Simulation summary

Ni2CuAl3 in Cmmm, (010) surface, 18.4 Å film by DFT (PBEsol) → DOS near E_F (about ±0.2 eV) 0.338 states/eV per atom
GeSSe in P2₁/m, monoclinic by PBE+D3(BJ) (remark: doubtful) → DOS near E_F (about ±0.2 eV) 0.115 states/eV per atom
AgInSTe(112̄0) slab in R3m, rhombohedral, 5.9 Å slab by DFT (PBE) → DOS near E_F (about ±0.2 eV) 0.607 states/eV per atom
MnP-type rhodium monogermanide(001) slab, 13.0 Å slab by DFT (PBE) → DOS near E_F (about ±0.2 eV) 0.449 states/eV per atom
LiAl3, (100) film, about 10 Å thick, with In for the outermost Al by PW91 → DOS near E_F (about ±0.2 eV) 0.366 states/eV per atom
Co-Fe compound CoFe, (001) film, thickness ≈ 8 Å, indexed as {110} in the underlying cubic cell by r2SCAN meta-GGA → DOS near E_F (about ±0.2 eV) 0.780 states/eV per atom, near-E_F spin polarization -67.01 %, max. atomic spin moment m_s 2.870 Bohr magnetons
hexagonal Pd₂Ge by rev-vdW-DF2 → DOS near E_F (about ±0.2 eV) 0.209 states/eV per atom
ordered WSi₁.₅Ge₀.₅(010) slab in Amm2, orthorhombic, 4.6 Å slab by DFT (PBEsol) (remark: doubtful) → DOS near E_F (about ±0.2 eV) 0.790 states/eV per atom